Computed values

At the r2SCAN level, Zr3NbBe2B6 (P6/mmm) shows a bulk modulus of 219 GPa.